When a film of Pnnm OsSb2(010) on Pnnm RuSb2(010), coincidence cell 3 is calculated with r2SCAN+rVV10, the work of separation W_sep is 3.07 J/m^2, the minimum atom–atom distance between film and substrate is 2.64 Å and the interface dipole Δ is 0.0208 eV.
When a film of F-43m InSb(100) on P41212 TeO2(101) is calculated with r2SCAN+rVV10, the work of separation W_sep is 0.673 J/m^2, the minimum atom–atom distance between film and substrate is 2.12 Å and the interface dipole Δ is -0.252 eV.